Simulation summary

When an O atom (bonded to 4 Zn; 2.92 Å from the defect) at interstitial H (charge +1; as a hydroxyl; nearest metals Zn at 2.5 Å, Zn at 2.6 Å, In at 2.8 Å, Zn at 2.8 Å and Zn at 2.9 Å) in amorphous InGaZnO_x (In/Ga/Zn molar ratio 1/1/2) is calculated with r2SCAN (remark: not checked against measurements; a learned potential made the glass; without the cell's charged background, about 0.2 eV higher per unit of positive charge; with the core hole its sign may differ), the initial-state O 1s binding energy relative to the average for oxygen in the defect-free film is 0.12 eV and the initial-state O 1s core-level shift (CLS) from the same atom's binding energy in the pristine structure is 0.07 eV. When the reaction N-H* + Ru(tmm)(CO)3 → N-Ru(CO)3(tmm·H)* (Ru(tmm)(CO)3 = tricarbonyl(trimethylenemethane)ruthenium) at a full inhibitor layer of benzoic acid (bound by PhCOOH + NH2* → C7H5O2* + NH3; 4.3 per nm²), less one molecule per cell, on amorphous Si3N4 film surface with NH2 and NH site densities of 4.3 and 4.3 nm⁻², respectively (1.16 nm² cell) is calculated with rev-vdW-DF2//r2SCAN+rVV10 (remark: not checked against measurements; its edge-sharing tetrahedra may be unusually reactive; one patch of a glass that a learned potential made; the slab has a lower form), the energy change of reaction from isolated reactants to adsorbed products is 1.95 eV. When anatase TiO2 (110) (bulk I41/amd, free-standing slab, 10 cation layers) (bare) is calculated with HSE06 on r2SCAN+rVV10 geometries (remark: this method missed its lab check; the k-mesh can miss a band edge), the ionization energy from the bulk VBM averaged over both surfaces is 8.00 eV. When an In atom (bonded to 5 O; 3.80 Å from the defect) at interstitial H (charge +1; as a hydroxyl; nearest metals Ga at 2.4 Å, Zn at 2.5 Å, Ga at 3.1 Å, In at 3.2 Å and Zn at 3.7 Å) in amorphous In-Ga-Zn oxide (In:Ga:Zn = 3:2:1) is calculated with r2SCAN (remark: such values missed their lab check, which had only other elements; a learned potential made the glass), the C_Q(¹¹⁵In) is 232 MHz and the quadrupolar asymmetry parameter η_Q is 0.14. We ran ωB97X-D3(BJ) on gaseous SiCl3⁺ (singlet, cation of: silicon trichloride) and found that its harmonic vibrational frequency of mode 1 of 6 (ascending order) is 187 cm-1, its harmonic vibrational frequency of mode 2 of 6 (ascending order) is 187 cm-1, its harmonic vibrational frequency of mode 3 of 6 (ascending order) is 248 cm-1, its harmonic vibrational frequency of mode 4 of 6 (ascending order) is 477 cm-1, its harmonic vibrational frequency of mode 5 of 6 (ascending order) is 774 cm-1 and its harmonic vibrational frequency of mode 6 of 6 (ascending order) is 774 cm-1. We ran rev-vdW-DF2//r2SCAN+rVV10 on ZnEt2 adsorbed on amorphous Si2N2O with 1.7 NH2, 3.4 OH and 3.4 NH per nm² (coverage 0.85 per nm², intact) (remark: not checked against measurements; one small patch, and a learned potential made the glass; the surface is metastable, as it has a lower form) and found that its energy of adsorption, negative when adsorption is favorable is -0.62 eV. We ran scalar-relativistic MP2 on a two-atom system of uncharged Ni and Cd in free space (lowest electronic state found, relative to the separate atoms) (remark: not checked against measurements; less sure, as one determinant describes the pair poorly; far from CCSD(T), as second order isn't enough) and found that its pair potential V(r) at r = 1.6 Å is 8.125 eV. When P on O's site in monoclinic HfO2 (space group P21/c) (threefold O site, charge +5, P relaxed off the site, like an interstitial beside a vacancy, no free-carrier scattering, 1e20 defects/cm³) is calculated with HSE06 (partly with r2SCAN force constants) + T-matrix and Boltzmann transport (remark: the same calculation in r2SCAN missed its lab check on dopants that give free carriers; the defect's scattering is probably a little low; the host's anharmonic force constants fit less well than usual), the mean inverse phonon lifetime at 1.5 THz from defect-induced force-constant changes alone is 16 ns⁻¹, the mean inverse phonon lifetime at 2 THz from defect-induced force-constant changes alone is 56 ns⁻¹, the mean inverse phonon lifetime at 3 THz from defect-induced force-constant changes alone is 140 ns⁻¹, the mean inverse phonon lifetime at 4 THz from defect-induced force-constant changes alone is 160 ns⁻¹, the mean inverse phonon lifetime at 6 THz from defect-induced force-constant changes alone is 190 ns⁻¹ and the mean inverse phonon lifetime at 8 THz from defect-induced force-constant changes alone is 210 ns⁻¹. When cerium replacing magnesium in rock salt MgO is calculated with DD-RSH-CAM (remark: not checked against measurements), the highest stable defect charge state is 2 e and the lowest value of q among the stable charge states is 0.00 e. We ran r2SCAN-D4//PBE0-D3(BJ) on the gas-phase reaction InMe2Et → InMeEt + Me (remark: not checked against measurements) and found that its bond-breaking enthalpy at 298 K is 236.4 kJ mol⁻¹. When the reaction [C4H7O]* + MoCl5 → Cl* + [C4H7O]MoCl4* at a full inhibitor layer of butanal (bound by butanal → C4H7O* + ½ H2; 5.6 per nm²), less one molecule per cell, on bare (100) face of TiN (1.78 nm² cell, gas at 10 Pa) is calculated with transition-state theory on optB88-vdW//r2SCAN+rVV10 (remark: not checked against measurements; an upper limit; in the adsorbed product the ligand only bridges to the surface; its electronic state is in doubt; other bonds change too; the adsorbed precursor is ionized, so this holds only at about one per cell; with estimated vibrations), the log10 of the site-normalised net rate (s⁻¹) at 250 °C, parallel reactions not considered is 4.1, the log10 of the site-normalised net rate (s⁻¹) at 400 °C, parallel reactions not considered is 4.1 and the log10 of the site-normalised net rate (s⁻¹) at 550 °C, parallel reactions not considered is 3.3. We ran PBEsol on r2SCAN+rVV10 geometries on C substituting for N at the 180° domain wall on (21-30) in wurtzite AlN (an IDB* with a kink every 2½ cells, whose step moves those kinks, charge -1, one defect per 123 Å² of wall) (remark: not checked against measurements) and found that its E_b of the pristine domain wall (same wall area) is 1.397 eV. We ran ωB97M-V//ωB97X-D3(BJ) on gaseous MoCl3(NH2) (name: amidotrichloromolybdenum) (remark: not checked against measurements) and found that its vertical IP is 8.47 eV, its adiabatic ionisation potential (AIP) is 8.15 eV, its vertical electron affinity EA_v is 1.63 eV, its adiabatic electron affinity (AEA) is 2.51 eV and its anion vertical electron detachment energy (VEDE) is 3.44 eV. We ran r2SCAN on N on O's site in a stack of amorphous HfO2 between TiN(001) electrodes (2.4 Å from the electrode's outer plane at interface 1, at a site bonded to 2 Hf + 1 Ti, 8.6×10¹³ per cm²) (remark: one site in one model; includes another atom's leaving its site; includes a wider rearrangement of the stack; not checked against measurements) and found that its defect formation energy for electrons exchanged with the electrode Fermi level, with respect to N2 and O2 molecules is 1.75 eV. We ran r2SCAN+rVV10 on the reaction Ru(tmm)(CO)3 → C7H5O3Ru* + H* (by C-H scission; Ru(tmm)(CO)3 = tricarbonyl(trimethylenemethane)ruthenium) on bare (111) face of iridium (1.02 nm² cell) (remark: not checked against measurements) and found that its energy change of reaction from isolated reactants to adsorbed products is -3.47 eV. We ran LDA on magnesium- and silicon-codoped wurtzite GaN, with 12.5% and 12.5% of cation sites occupied, respectively (stress-free, one quasi-random Ga36Mg6Si6N48 cell, uniform polarization reversal through the layered hexagonal structure) (remark: not checked against measurements) and found that its transition-state energy for polarization switching, relative to the initial polar state is 408.1 meV per formula unit, its relative energy of the reversed state (initial state = 0, dopants not redistributed) is 1.5 meV per formula unit and its P_sp (half the switching charge along c) is 137.0 μC/cm2.